Si(001)-(2×1):H surface (termination intact outside the sites involved), band of the antisymmetric Ge-H stretch of GeH2 bonded to two Ge (one mode per cell) at the reacting site after the step Ge2H6(g) → Ge2H5* + H* (at the two atoms of one dimer (bare Ge and bare Ge)), simulation cell of 2.4 nm² by rev-vdW-DF2 (remark: the product may have lower forms) -> harmonic vibrational wavenumber ν̃ 2038 cm-1
In<sub>2</sub>O<sub>3</sub> (amorphous), O atom (bonded to 4 In; 3.00 Å from the defect) at an O vacancy (charge +2; the missing O was bonded to 3 In; nearest metals In at 2.1 Å, In at 2.2 Å, In at 2.4 Å, In at 2.8 Å and In at 3.3 Å) by r²SCAN (remark: not checked against measurements; a learned potential made the glass; without the cell's charged background, about 0.2 eV higher per unit of positive charge; with the core hole its sign may differ) -> initial-state O 1s core-level shift (CLS) from the mean O binding energy in the defect-free film 0.28 eV, change in the atom's initial-state O 1s binding energy on introducing the defect 0.10 eV
bare InAs(110) surface, adsorbed product of the step Hf(NMe2)4 → Hf(NMe2)3* + NMe2*, at a coverage of 0.64/nm² by r2SCAN on r2SCAN+rVV10 geometries (remark: the product may have lower forms) -> ΔE<sub>vac</sub> (adsorbate-covered minus adsorbate-free surface) -0.62 eV
elementary step CH<sub>3</sub>CH(CH<sub>3</sub>)OH* ⟶ CH<sub>3</sub>C(CH<sub>3</sub>)OH* + H* on a Rh(111) surface precovered with hexafluoroacetylacetonate at 1.3 nm⁻², 1.57 nm² cell, hfac: hexafluoroacetylacetonate by harmonic transition-state theory on rev-vdW-DF2 (remark: this method missed its lab check on clean surfaces' barriers; may be too fast, as any rise to the separated fragments isn't counted) -> log10 k<sub>fwd</sub> (s⁻¹) at 200 °C 4.3, log10 k<sub>fwd</sub> (s⁻¹) at 300 °C 5.8, log10 k<sub>fwd</sub> (s⁻¹) at 400 °C 7.0
N<sub>2</sub>H<sub>4</sub>* dissociation to NH<sub>2</sub>NH* + H* on C<sub>2</sub>H<sub>5</sub>/Ru(0001) with 5.9 C<sub>2</sub>H<sub>5</sub> species/nm², A = 1.02 nm² by rev-vdW-DF2 (remark: not checked against measurements) -> energy of reaction with all species adsorbed separately -0.90 eV
α-cristobalite SiO2(101) with 4.9 single silanols per nm², band of the symmetric Sn-N stretch of N bonded to two C and Sn (mixed with the skeletal bend at N bonded to two C and Sn; one mode per cell) at the reacting site after the step O-SiMe3* + Sn(NMe2)4 → O-Sn(NMe2)3* + SiMe3(NMe2) (earlier: SiMe3(NMe2) binds at O-H and loses NMe2 as HNMe2), 1.6 nm² cell by rev-vdW-DF2 (remark: not checked against measurements; the product may have lower forms) -> IR intensity per cell with the field normal to the surface 0.7 km/mol
cubic Ni (Fm-3m), [010]-oriented step edge on the (100) face, unreconstructed monolayer-high step modeled by a (301) vicinal slab with 5.2 Å terraces, at the Ni site having 11 neighbors within a radius of 2.94 Å by GGA-PBEsol -> atomic shift from the bulk-truncated position perpendicular to the vicinal plane (positive toward the vacuum) 0.04 Å, mean bond strain with respect to the bulk crystal -0.5 %, centroid of the occupied d-projected DOS with respect to E<sub>F</sub> -2.03 eV, atomic moment μ<sub>at</sub> 0.64 μ_B
aqueous conversion of [Ni(NH2OH)(OH)(H2O)4]⁺ (octahedral, triplet, ligand bound by 1 amine N, protonated at O on N) to [Ni(NH2O)(H2O)4]⁺ (octahedral, triplet, ligand bound by 1 O on N and 1 amine N), balanced by liquid water; ligand, in any protonation state: hydroxylamine by LC-ωPBE-D3(BJ)/SMD//B3LYP-D4 with no outer waters (remark: not checked against measurements) -> ΔG⦵ at 25 °C 24.9 kJ mol⁻¹
gas-phase formation of SiH(CH<sub>3</sub>)(OH)<sub>2</sub> and CH<sub>4</sub> from SiH(CH<sub>3</sub>)<sub>2</sub>(OH) and H<sub>2</sub>O by protonolysis by transition-state theory with Eckart tunneling on ωB97M-V//ωB97X-D3(BJ) (remark: this method missed its lab check on rates) -> common logarithm of the high-pressure limiting rate coefficient in cm³ molecule⁻¹ s⁻¹ at 100 °C -37.1, common logarithm of the high-pressure limiting rate coefficient in cm³ molecule⁻¹ s⁻¹ at 200 °C -32.5, common logarithm of the high-pressure limiting rate coefficient in cm³ molecule⁻¹ s⁻¹ at 300 °C -29.4, common logarithm of the high-pressure limiting rate coefficient in cm³ molecule⁻¹ s⁻¹ at 400 °C -27.1
baddeleyite (ZrO<sub>2</sub>), Nb–H complex (Nb<sub>Zr</sub>–H<sub>i</sub>), charge +1, spin 1/2, about C1 symmetry, nucleus: H with 1 O at 0.98 Å and 1 Nb at 2.34 Å, part of the defect, 2.34 Å from the atom with the most spin by DD-PBE0 on HSE06 geometries -> ¹H Fermi contact coupling 16.3 MHz, ¹H anisotropic hyperfine constant b (A∥ = a + 2b) 5.34 MHz, site spin magnetisation (Voronoi-cell integration) 0.017 electrons
MgO, Mg-site Tc, charge 0, spin 1/2, about D4h symmetry, nucleus: Tc with 6 O at 2.15 to 2.21 Å, part of the defect and with the most spin by r2SCAN on HSE06 geometries -> site spin magnetisation (Voronoi-cell integration) 0.821 electrons
bare TiN(100) surface, reaction WCl5 → WCl4* + Cl* (dissociative adsorption), surface supercell of 1.16 nm² by r2SCAN+rVV10 (remark: this method missed its lab check on barriers; its electronic state is in doubt) -> activation barrier relative to the adsorbed state 0.93 eV, TS energy vs. separated reactants -4.89 eV, ΔE‡_rev 1.01 eV